DFT results

compound  symmetry  case  functional  remark  result
process YF(g) + e⁻ → Y(g) + F⁺(g) + 2e⁻  -  -  B2GP-PLYP-D3(BJ)//ωB97X-D3(BJ)  not checked against measurements; an atom's spin-orbit lowering may be too small  0 K thermochemical threshold energy 24.29 eV
MoSi2  I4/mmm  C11b structure, under a constant hydrostatic pressure of 4 GPa, in shear on (110) along [1-11], other stresses relaxed, stress and strain counted from the hydrostatic state  DFT (PBEsol)  -  shear stress based on instantaneous area at a shear strain γ of 1.4% 2.73 GPa; shear stress based on instantaneous area at a shear strain γ of 3.5% 6.79 GPa; shear stress based on instantaneous area at a shear strain γ of 7% 13.2 GPa; shear stress based on instantaneous area at a shear strain γ of 10.5% 19.0 GPa; shear stress based on instantaneous area at a shear strain γ of 14% 23.7 GPa; shear stress based on instantaneous area at a shear strain γ of 17.5% 27.4 GPa
the first transition state in the aqueous cleavage of the Si-N bond of Si(OH)F2-NHSiH3 (a cluster model of silicon nitride) by HF  -  3 further explicit waters, etchant at 1 mol/L, associative path; at this point: Si-F forms and 2 H transfers  B3LYP-D4/C-PCM  -  interatomic distance r(Si-N) for the bond to the departing group 1.703 Å; imaginary frequency (absolute value) 104 cm⁻¹; incipient Si–F bond length 2.418 Å; angle between the forming bond and the leaving-group bond 79 °
a 2-atom Ir cluster on α-cristobalite SiO2(101) with 2.4 OSiMe3 and 2.4 OH per nm²  -  -  r2SCAN+rVV10  this method missed its lab check; reactions weren't searched for, so a lower one may exist  energy of a surface-bond-breaking form relative to the ground-state intact form -2.37 eV
aqueous-phase [VOF3(H2O)2]  -  distorted octahedral structure, 2S + 1 = 1  ωB97M-V/SMD//B3LYP-D4 with no outer waters  -  WBI_min(V–F) 0.70; max. WBI(V–F) 0.75; Wiberg bond index for V–O(oxido) 2.14; lowest V–O(H2O) WBI 0.14; WBI_max(V–OH₂) 0.29
pristine Ru(0001)  -  isopropoxodimethylaluminium adsorbed on a full inhibitor layer of acetylacetone (enol) (bound by Hacac → C5H7O2* + ½ H2; 2.5 per nm²), in-plane cell area 1.57 nm², pressure of the gas 10 Pa  transition-state theory on r2SCAN+rVV10  not checked against measurements; with estimated vibrations  log₁₀ of the equilibrium fractional surface coverage of the undissociated molecule at 250 °C, reactions excluded -0.5
clean molybdenum (110) surface  -  ordered monolayer of the phosphonic acid C11H23O3P (R-PO(OH)2 → RPO3H* + ½ H2, R = undec-10-enyl), coverage 3.58 molecules nm⁻², 1 per surface cell  rev-vdW-DF2  this kind of calculation missed its lab check  coating thickness t (highest atom of the surface before coating to highest atom of the monolayer, H ignored) 11.9 Å
InGaZnO4 (amorphous, low density, 5.53 g/cm³)  -  Zn atom (bonded to 4 O at 1.87 to 2.04 Å), quenched, defect-free, sample ID 3  LAK on r2SCAN geometries  such values missed their lab check; a learned potential made the glass  C_Q (e²qQ/h) of ⁶⁷Zn 28.9 MHz
tetragonal (P42/nmc) ZrO2 with Ge on 12.5% of the cation sites, the dopants occupying adjacent cation planes in turn, normal to the b axis of the polar phase  -  Zr28Ge4O64 supercell, zero stress  r2SCAN meta-GGA  the same calculation in r2SCAN+rVV10 missed its lab check  average clamped static dielectric constant 32.3; minimum principal static dielectric constant (clamped, constant strain) 20.8; middle principal static relative permittivity at fixed strain 37.5; maximum principal static dielectric constant, strain-clamped 38.5
an isolated pair of neutral Zr and Tl atoms  -  lowest electronic state found, spin-unrestricted  scalar-relativistic Hartree-Fock  unlike r2SCAN's  excess of α over β electrons at an interatomic distance of 1.6 Å 5; excess of α over β electrons at an interatomic distance of 1.8 Å 5; excess of α over β electrons at an interatomic distance of 2 Å 5
TiO2/HfO2 superlattice (rutile phase, (100) stacking)  -  alternating 2 and 2 cation planes, zero stress, space group Pc, ideal rutile axes  DFT (PBEsol)  not checked against measurements  unit-cell edge length a 4.704 Å; lattice parameter b 4.700 Å; cell parameter along the c axis 3.124 Å; volume per formula unit 34.54 Å³; maximum deviation of the cell angles from 90° 0.2 °
SiH3N(CH3)2 adsorbed on Si-terminated PtSi(011) (axes b < a < c)  -  -  detailed balance with unit sticking on rev-vdW-DF2  this method missed its lab check on binding energies  log10 of the desorption rate constant in s⁻¹ at 200 °C 4.3; log10 of the desorption rate constant in s⁻¹ at 300 °C 6.6; log10 of the desorption rate constant in s⁻¹ at 400 °C 8.2
tetragonal PbZr0.5Ti0.5O3(001) film (space group P4mm) between two short-circuited SrO-terminated SrIrO3(001) electrodes  -  17 cation planes thick, ending in (Zr,Ti)O2, ordered alloy, cubic perovskite SrIrO3 strained to fit the film, abrupt single-domain model, planes counted from the interface that the polarization points away from  r2SCAN+rVV10  not checked against measurements  average cation charge from Bader analysis in cation layer 7 2.47 e; average cation charge from Bader analysis in cation layer 8 1.41 e; average cation charge from Bader analysis in cation layer 9 2.47 e; average cation charge from Bader analysis in cation layer 10 1.41 e; average cation charge from Bader analysis in cation layer 11 2.47 e; average cation charge from Bader analysis in cation layer 12 1.41 e
TaCl5 + CH3OH → Ta(CH3O)Cl4 + HCl (gas-phase protonolysis)  -  -  PW6B95-D3(BJ)//ωB97X-D3(BJ)  the same calculation in ωB97M-V missed its lab check on transition metals' reaction enthalpies  ΔH of reaction at 298 K -33.3 kJ mol⁻¹
gas-phase negative ion formation via e⁻ + PFCl2 → PFCl + Cl⁻  -  -  CCSD(T)//ωB97X-D3(BJ)  not checked against measurements  0 K thermochemical threshold energy -0.09 eV
NHNH_ad on N-term. ε-TaN(10-11)  -  -  rev-vdW-DF2  -  change in zero-point energy upon adsorption 0.09 eV; total net Bader charge summed over the adsorbate atoms -1.01 e; work function shift on adsorption at 1 adsorbate per 1.12 nm² -0.49 eV; highest harmonic vibrational frequency of the adsorbate 3395 cm⁻¹
amorphous 3:1:1 indium-gallium-zinc oxide  -  O atom (bonded to 2 In and 2 Zn at 1.99 to 2.17 Å), quenched, defect-free, sample ID 3  HSE06 on r2SCAN geometries  such values missed their lab check; a learned potential made the glass  C_Q (e²qQ/h) of ¹⁷O 3.29 MHz
Al  Fm-3m  Se substituting for Al at the (111) coherent twin boundary  r2SCAN (VASP)  this method missed its lab check; the reference site may not be converged; a lower structure may be missing  change in fault energy per 1% of sites, estimated for a dilute random solid solution -6.2 mJ/m²
gaseous GaMeI  -  name: iodo(methyl)gallium  B2GP-PLYP-D3(BJ)//ωB97X-D3(BJ)  not checked against measurements  ionization energy without geometry relaxation 7.62 eV; adiabatic ionization potential 6.64 eV; adiabatic electron affinity Eea 2.03 eV
silicon oxidation by aqueous HOCl in the cluster approximation (Si-Si bond of Si(SiH3)2(OH)-SiH3)  -  concerted oxidation with 3 additional explicit waters, etchant concentration 1 mol L⁻¹  LC-ωPBE-D3(BJ)/SMD//B3LYP-D4  this method missed its lab check  largest free energy barrier at 25 °C measured from the reactants or any preceding minimum 83.5 kJ mol⁻¹; base-10 logarithm of the per-bond Eyring rate in s⁻¹ at 25 °C and an etchant concentration of 1 mol L⁻¹ -1.8
gas-phase silylation reaction Hf(CH3O)4 + SiH4 → Hf(CH3O)3(SiH3) + CH3OH  -  -  r2SCAN-D4//ωB97X-D3(BJ)  not checked against measurements; the saddle lies below the separated products  ΔH‡ (298 K, singlet path, vs. separated reactants) 132.6 kJ mol⁻¹
pristine RuAl (110) facet  -  O atom (in C6H15O3Si; bonded to C and Si, and to Al of the surface) of reacted Si(OEt)4 (split into C6H15O3Si (on Al and Ru) and C2H5O (on Al and Ru)), adsorbate coverage of 1.00 per nm²  r2SCAN ΔSCF on r2SCAN+rVV10 geometries  its lab check passed, but had no case like this; other products may be lower  O 1s BE (vs. EF, one-point calibration to experiment) 532.36 eV
hydroxylated α-Al2O3(0001), with 15.3 bridging OH per nm²  -  band of the O-H stretch of weakly hydrogen-bonded OH bonded to two Al (3 modes per cell) at the reacting site after the step O-H* + HfCl4 → O-HfCl3* + HCl, 1.4 nm² cell  DFT (PBEsol)  the product may have lower forms  average bond length for the stretching mode 0.979 Å
aqueous reaction H2O2 + H10OSi5 (SMILES O[SiH]1[SiH2][SiH2][SiH2][SiH2]1) → H2O + H10O2Si5 (SMILES O[SiH]1O[SiH2][SiH2][SiH2][SiH2]1)  -  un-ionized molecules at 1 M in pure water, without explicit solvation  DLPNO-CCSD(T)/CBS//B3LYP-D4 plus ωB97M-V/SMD solvation  checked against only a few measurements  ΔrG(25 °C) -532.2 kJ mol⁻¹
Si(100)-(2×1)-H phase with all dimers doubly occupied as H–Si–Si–H  -  band of the antisymmetric C-H stretch of CH3 bonded to N (the higher in wavenumber of 2 such; one mode per cell) at the reacting site after the step Si-H* + Hf(NEtMe)4 → Si-Hf(NEtMe)3* + HNEtMe, 1.2 nm² supercell  DFT (PBEsol)  the product may have lower forms  average bond length for the stretching mode 1.104 Å
Si–Si bond rupture in aqueous medium with OH⁻ as the etching species (silicon represented by the cluster SiF3–Si(SiH3)3)  -  3 additional explicit water molecules, 1 M etchant, associative mechanism  r2SCAN-D4/SMD//B3LYP-D4  this method missed its lab check  largest free energy barrier at 25 °C measured from the reactants or any preceding minimum 38.5 kJ mol⁻¹; base-10 logarithm of the per-bond Eyring rate in s⁻¹ at 25 °C and an etchant concentration of 1 mol L⁻¹ 6.1
amorphous 3:2:1 indium-gallium-zinc oxide  -  In atom (neighbours O at 2.05, 2.13, 2.13, 2.19 and 2.22 Å; nearest metal In at 3.06 Å; 4.76 Å from the defect) at an O vacancy (charge +1; the missing O was bonded to 1 In and 2 Ga; nearest metals In at 2.1 Å, Ga at 2.2 Å, Ga at 2.4 Å, Ga at 3.2 Å and In at 3.8 Å)  HSE06 on r2SCAN geometries  not checked against measurements; a learned potential made the glass; this method's Ga and In couplings were 30 to 70% too small in two measured radicals; the isotropic part lacks core polarization; this form is never the stable one in HSE06  isotropic part of the ¹¹⁵In hyperfine tensor 41.7 MHz; ¹¹⁵In hyperfine interaction along the principal axis of weakest coupling 40.4 MHz; ¹¹⁵In A-tensor principal value (middle by absolute value) 40.6 MHz; ¹¹⁵In HFCC (largest-magnitude principal component) 44.2 MHz
substitutional C at the Ti site 5.1 Å below the Si/Ti-terminated Ti5Si3(0001) surface  -  C displaced from the lattice site after relaxation  rev-vdW-DF2  -  h_C above the clean-surface top atomic plane -3.78 Å; off-center displacement of C 2.32 Å; d_min(C–Ti) 2.10 Å; C Bader charge -1.64 e; largest atomic displacement in the host lattice 0.16 Å
vacancy on an inner site of N in free-standing monolayer WSi2N4  -  -  r2SCAN+rVV10 + spin-orbit coupling  such values missed their lab check  ε(0/1+) − Ev 0.62 eV; Ec − ε(0/1+) 1.61 eV; vacuum-referenced (+1/0) charge transition level -4.60 eV; ε(1-/0) − Ev 1.55 eV; Ec − ε(1-/0) 0.68 eV; vacuum-referenced (0/-1) charge transition level -3.66 eV
polar orthorhombic (Pca21) ZrO2 with Al on 12.5% of the cation sites, Si on 6.25% of the cation sites and compensating vacancies on 3.12% of the O sites  -  stress-free, one quasi-random Zr26Al4Si2O62 cell  r2SCAN+rVV10  the polar phase is strongly distorted; the cell is held, and may deform if free  effective polar phonon frequency 270 cm⁻¹
the gas-phase dissociative ionization e⁻ + WO2F2 → WOF2⁺ + O + 2 e⁻  -  -  B2GP-PLYP-D3(BJ)//ωB97X-D3(BJ)  not checked against measurements  0 K thermochemical threshold energy 16.40 eV
α-In2Se3-structured In2S3 single layer  -  ε_biaxial = +1%, optimised from a polar initial guess, 4-coordinated metal side down and 6-coordinated side up  DFT (PBEsol)  not checked against measurements  unit cell length a 3.899 Å; out-of-plane distance Δz between the two surface atomic planes 6.30 Å; height of the middle anion above the metals' mean 0.398 Å; 2D polarization Pz (+z upward, normal to the layers) -13.13 pC/m; change in electrostatic potential from the vacuum below to the vacuum above -1.483 V; mean in-plane 2D stress (positive if tensile) 1.06 N/m